Formula	Symmetry	Method	Result
La4Y3 intermetallic	Immm	r2SCAN	minimum La–La interatomic distance 3.69 Å; minimum Y–Y interatomic distance 3.70 Å
BaGeF6	R-3	r2SCAN	minimum Ge–F interatomic distance 1.80 Å; minimum Ba–F interatomic distance 2.80 Å
C12H38CuN16O12	P-1	r2SCAN+rVV10	minimum O–H interatomic distance 0.98 Å; minimum N–H interatomic distance 1.01 Å; minimum C–H interatomic distance 1.09 Å; minimum C–N interatomic distance 1.30 Å; minimum O–N interatomic distance 1.37 Å; minimum Cu–N interatomic distance 1.93 Å
Ba3RhAu intermetallic	P21/m	r2SCAN	minimum Ba–Rh interatomic distance 2.71 Å; minimum Ba–Au interatomic distance 3.42 Å
nickel indium silicide (Ni2InSi)	P63/mmc	r2SCAN	minimum Ni–Si interatomic distance 2.33 Å; minimum Ni–In interatomic distance 2.69 Å
cesium potassium palladium fluoride (CsKPdF6)	P3m1	r2SCAN	minimum Pd–F interatomic distance 1.92 Å; minimum K–F interatomic distance 2.81 Å; minimum Cs–F interatomic distance 3.01 Å
La4ScTe5	I4/mmm	r2SCAN+rVV10	minimum Sc–Te interatomic distance 2.91 Å; minimum La–Te interatomic distance 3.20 Å
CaRh6P4	P-6m2	r2SCAN	minimum Rh–P interatomic distance 2.34 Å; minimum Ca–P interatomic distance 2.93 Å
KTlGeSe2S	C2/m	r2SCAN+rVV10	minimum Ge–S interatomic distance 2.28 Å; minimum Ge–Se interatomic distance 2.30 Å; minimum Tl–Se interatomic distance 3.06 Å; minimum K–Se interatomic distance 3.36 Å
NaPb2IO6	P21/c	r2SCAN	minimum I–O interatomic distance 1.88 Å; minimum Na–O interatomic distance 2.31 Å; minimum Pb–O interatomic distance 2.49 Å
Ru2CrGa intermetallic	Fm-3m	r2SCAN	minimum Ru–Cr interatomic distance 2.58 Å; minimum Ru–Ga interatomic distance 2.58 Å
NdMnPO	P4/nmm	r2SCAN	minimum Nd–O interatomic distance 2.33 Å; minimum Mn–P interatomic distance 2.43 Å
Ru2AuAl3	Cmmm	r2SCAN	minimum Ru–Al interatomic distance 2.57 Å; minimum Au–Al interatomic distance 2.62 Å
Cm2ReO5	I4/m	r2SCAN	minimum Re–O interatomic distance 1.92 Å; d_NN(Cm–O) 2.35 Å
PuO(OH)	P21/m	r2SCAN+U	minimum O–H interatomic distance 0.96 Å; minimum Pu–O interatomic distance 2.36 Å
K3Tb2DyO6	C2/m	r2SCAN	minimum Dy–O interatomic distance 2.31 Å; minimum Tb–O interatomic distance 2.32 Å; minimum K–O interatomic distance 2.78 Å
Rh2InSi	P4/mmm	r2SCAN	minimum Rh–Si interatomic distance 2.49 Å; minimum In–In interatomic distance 2.89 Å
CaSe2O5	Pbcn	r2SCAN	minimum Se–O interatomic distance 1.66 Å; minimum Ca–O interatomic distance 2.34 Å
SrMgNi8Sn4	I422	r2SCAN	minimum Ni–Ni interatomic distance 2.45 Å; minimum Ni–Sn interatomic distance 2.53 Å; minimum Mg–Ni interatomic distance 2.93 Å; minimum Sr–Ni interatomic distance 3.07 Å
yttrium ruthenium telluride (Y5Ru2Te2)	Cmcm	r2SCAN+rVV10	minimum Ru–Ru interatomic distance 2.61 Å; minimum Y–Ru interatomic distance 2.83 Å; minimum Y–Te interatomic distance 3.16 Å
LaRhGa intermetallic	P4/nmm	r2SCAN	minimum Rh–Ga interatomic distance 2.54 Å; minimum La–Rh interatomic distance 3.10 Å
cesium americium chloride (CsAmCl6)	R-3m	r2SCAN+rVV10	minimum Am–Cl interatomic distance 2.52 Å; minimum Cs–Cl interatomic distance 3.63 Å
lanthanum manganese germanide (La3Mn2Ge7)	Cmmm	r2SCAN	minimum Mn–Ge interatomic distance 2.44 Å; minimum La–Ge interatomic distance 3.13 Å
Rb5SrNbAs4	Cc	r2SCAN+rVV10	minimum Nb–As interatomic distance 2.49 Å; minimum Sr–As interatomic distance 3.17 Å; minimum Rb–As interatomic distance 3.37 Å
Cd(NO3)2·4H2O	Fdd2	r2SCAN+rVV10	minimum H–O interatomic distance 0.97 Å; minimum N–O interatomic distance 1.23 Å; minimum Cd–O interatomic distance 2.27 Å
potassium plutonium niobium oxide (K3PuNb2O9)	P-3m1	r2SCAN	minimum Nb–O interatomic distance 1.99 Å; minimum Pu–O interatomic distance 2.13 Å; minimum K–O interatomic distance 2.87 Å
Ba4AuAsO	Cmcm	r2SCAN+rVV10	minimum Ba–O interatomic distance 2.62 Å; minimum Ba–Au interatomic distance 3.17 Å; minimum Ba–As interatomic distance 3.21 Å
nickel gallium silicide (Ni6GaSi)	P4/mmm	r2SCAN	minimum Ni–Ni interatomic distance 2.44 Å; minimum Ni–Si interatomic distance 2.44 Å; minimum Ni–Ga interatomic distance 2.48 Å
silver iridium bromide (Ag3IrBr7)	Cm	r2SCAN+rVV10	minimum Ir–Br interatomic distance 2.47 Å; minimum Ag–Br interatomic distance 2.60 Å
SrYCuTe2Se	Cmcm	r2SCAN+rVV10	minimum Cu–Se interatomic distance 2.53 Å; minimum Cu–Te interatomic distance 2.62 Å; minimum Y–Se interatomic distance 2.86 Å; minimum Sr–Se interatomic distance 3.14 Å
sodium indium neptunium bromide (NaIn2NpBr6)	R3	r2SCAN+rVV10	minimum Np–Br interatomic distance 2.87 Å; minimum Na–Br interatomic distance 2.88 Å; minimum In–Br interatomic distance 3.28 Å
rubidium phosphide (RbP7)	Pbcm	r2SCAN+rVV10	minimum P–P interatomic distance 2.14 Å; minimum Rb–P interatomic distance 3.51 Å